Simulation summary

r2SCAN predicts that Ti5Be2B4 (space group Imm2) has an atomic volume of 11 Å³/atom.